B2 PdCu, at p = 16 GPa by MEAM (force field) (remark: without LO-TO splitting) → highest optical phonon frequency at Γ 212 cm-1
orthorhombic VRuRhPt intermetallic (Pmmm) by PET-OMat-S (machine-learned potential) (remark: without LO-TO splitting) → highest optical phonon frequency at Γ 218 cm-1
orthorhombic MnCo4InGa2 intermetallic (Pmmm) by DFT (PBEsol) (remark: without LO-TO splitting) → highest optical phonon frequency at Γ 312 cm-1
tetragonal Ni5Li intermetallic (P4/mmm) by r2SCAN meta-GGA (remark: without LO-TO splitting) → highest optical phonon frequency at Γ 387 cm-1
trigonal iron gallium germanide Fe2Ga2Ge (P-3m1) by SevenNet-0 (machine-learned potential) (remark: not the ground state; without LO-TO splitting) → highest optical phonon frequency at Γ 226 cm-1
monoclinic Ag2Ga2S3Te (C2), ε_biax = +0.75% in the (010) plane by r2SCAN meta-GGA (remark: without LO-TO splitting) → highest optical phonon frequency at Γ 339 cm-1
monoclinic BaHfAs2O8 (C2/m) by r2SCAN meta-GGA (remark: without LO-TO splitting) → highest optical phonon frequency at Γ 960 cm-1
monoclinic Sr2Ca2Mg2AsP3 (Cm) by HSE06 hybrid DFT (remark: without LO-TO splitting) → highest optical phonon frequency at Γ 344 cm-1
cubic scandium rhodium telluride ScRhTe (F-43m), under biaxial strain of +2.25% in the (001) plane, other dimensions fixed by r2SCAN meta-GGA (remark: without LO-TO splitting) → highest optical phonon frequency at Γ 214 cm-1
triclinic CuAlCOCl4 (P-1), +0.5% axial strain in the [100] direction by r2SCAN+D3(BJ) (remark: without LO-TO splitting) → highest optical phonon frequency at Γ 2166 cm-1
cubic palladium silicide Pd3Si (Pm-3m) by r2SCAN meta-GGA (remark: without LO-TO splitting) → highest optical phonon frequency at Γ 242 cm-1
TaV3C4 (Pm-3m) by r2SCAN meta-GGA (remark: without LO-TO splitting) → highest optical phonon frequency at Γ 746 cm-1
GaAl2As3 (P63mc) by r2SCAN meta-GGA (remark: without LO-TO splitting) → highest optical phonon frequency at Γ 390 cm-1
CsBi2F7 (Cmmm) by DFT (PBEsol) (remark: without LO-TO splitting) → highest optical phonon frequency at Γ 443 cm-1
trigonal SnGe3Si8 (P3m1) by DFT (PBEsol) (remark: without LO-TO splitting) → highest optical phonon frequency at Γ 472 cm-1
trigonal tantalum zirconium sulfide TaZr2S6 (P-3m1) by rVV10 (remark: without LO-TO splitting) → highest optical phonon frequency at Γ 349 cm-1
monoclinic strontium lanthanum oxide SrLaO4 (Cm) by r2SCAN meta-GGA (remark: without LO-TO splitting) → highest optical phonon frequency at Γ 1025 cm-1
monoclinic ordered Mg0.25Zn0.75S (C2/m), in the unit cell of MgCd3S4 by r2SCAN meta-GGA (remark: without LO-TO splitting) → highest optical phonon frequency at Γ 289 cm-1
Sc3Se2S (Immm), +1% uniaxial strain along [001] by r2SCAN meta-GGA (remark: without LO-TO splitting) → highest optical phonon frequency at Γ 364 cm-1
trigonal cadmium mercury zinc selenide Cd3HgZn2Se6 (P3m1) by DFT (PBEsol) (remark: without LO-TO splitting) → highest optical phonon frequency at Γ 226 cm-1
tetragonal Zr3Cu intermetallic (P4/mmm) by PET-OMat-S (machine-learned potential) (remark: without LO-TO splitting) → highest optical phonon frequency at Γ 197 cm-1
monoclinic Au4AgIn intermetallic (C2/m), +0.8% axial strain in the [001] direction by r2SCAN meta-GGA (remark: without LO-TO splitting) → highest optical phonon frequency at Γ 147 cm-1
tetragonal Sc4HfTiIn6 intermetallic (I4/mmm), ε_biax = +0.75% in the (001) plane by DFT (PBEsol) (remark: without LO-TO splitting) → highest optical phonon frequency at Γ 247 cm-1
orthorhombic potassium silver oxide K3AgO2 (Ibam) by MACE-MPA-0 (machine-learned potential) (remark: without LO-TO splitting) → highest optical phonon frequency at Γ 388 cm-1